C16H14F2N2O2 [P-1]
functional: r2SCAN+rVV10
volume: 9.2 Å³/atom

TiCr2 [Fd-3m]
functional: DFT-r2SCAN
plasma frequency: 4.27 eV
rms Fermi velocity: 4.53 ×10⁵ m/s
resistivity times mean free path: 13.0 ×10⁻¹⁶ Ω m²

Cs2LiRhCl6 [P-3m1]
functional: r2SCAN+rVV10
nearest neighbours (Rh–Cl): 2.36 Å
nearest neighbours (Li–Cl): 2.51 Å
nearest neighbours (Cs–Cl): 3.55 Å

IrAg2NaCl8 [P2/m]
functional: r2SCAN+rVV10
nearest neighbours (Ir–Cl): 2.32 Å
nearest neighbours (Ag–Cl): 2.51 Å
nearest neighbours (Na–Cl): 2.72 Å